{"formula": "Al2 Mn1 (010)", "sg": "No. 70", "case": "7.9 Å film", "xc": "PET-OMat-S (machine-learned potential)", "γ_surf [J m-2]": 1.95}
{"formula": "KCN", "sg": "Cc", "case": "(010) surface, 10.9 Å film", "xc": "HSE12", "theoretical Eg (direct) [eV]": 6.832}
{"formula": "Co1 Fe3 Ni6 Pt4", "sg": "No. 6", "xc": "EAM (force field)", "alloy formation enthalpy from the R-3m parent compounds Co2Pt2Ni3 and Fe2Pt2Ni3 [meV atom⁻¹]": -1.590}
{"formula": "Pd4Si", "sg": "P4/nbm", "case": "(100) surface, 11.0 Å film", "xc": "r2SCAN", "near-Fermi-level density of states (DOS, window half-width ≈ 0.2 eV) [states/eV per atom]": 0.384}
{"formula": "C4 Hf1 Mo1 Zr2", "sg": "No. 12", "xc": "PBEsol", "lowest Γ-point phonon frequency excluding acoustic modes (imaginary reported as negative) [cm⁻¹]": 135.4}
{"formula": "B2 Nb3", "sg": "No. 127", "xc": "WC", "near-Fermi-level density of states (DOS, window half-width ≈ 0.4 eV) [states/eV per atom]": 0.330}
{"formula": "In1 Ti1 V1", "sg": "No. 107", "xc": "rSCAN", "remark": "doubtful: it includes the strain energy of another functional's geometry", "alloy formation enthalpy from the I4/mmm parent compounds V2In and Ti2In [meV atom⁻¹]": -26.09}
{"formula": "calcite CaCO3", "sg": "R-3c", "case": "B substituting for C, 1 in 8", "xc": "RS-DDH", "theoretical largest gap near EF [eV]": 5.716, "theoretical highest occupied to lowest unoccupied eigenvalue gap [eV]": 3.400, "net spin magnetisation per cell [μB]": 1, "largest atomic spin magnetic moment [μB]": 0.255}